With GGA-PBEsol, we obtain for (In, La) co-doped layered hexagonal AlN with 12.5% In and 12.5% La on the cation sites, layers held flat (zero pressure, one Al₃₆In₆La₆N₄₈ SQS) (remark: not checked against measurements) a ΔE relative to wurtzite of 266.1 meV per formula unit.
With GGA-PBEsol, we obtain for Na-Y codoped zincblende ZnO with 16.7% and 16.7% of the cations replaced, respectively (zero pressure, one Zn₃₂Na₈Y₈O₄₈ SQS) (remark: not checked against measurements) a ΔE relative to wurtzite of 24.6 meV per formula unit.
With LDA, we obtain for cubic rocksalt (B1) AlN with gallium and yttrium substituting 8.33% and 8.33% of the cations, respectively (zero pressure, one Al₄₀Ga₄Y₄N₄₈ SQS) (remark: the same calculation in r2SCAN+rVV10 missed its lab check) a ΔE relative to wurtzite of 277.3 meV per formula unit.
Calculations on (B, Y) co-doped layered hexagonal AlN with 4.17% B and 4.17% Y on the cation sites, layers held flat (zero pressure, one Al₄₄B₂Y₂N₄₈ SQS) with HSE06 on r2SCAN+rVV10 geometries (remark: not checked against measurements) yield a ΔE relative to wurtzite of 259.4 meV per formula unit.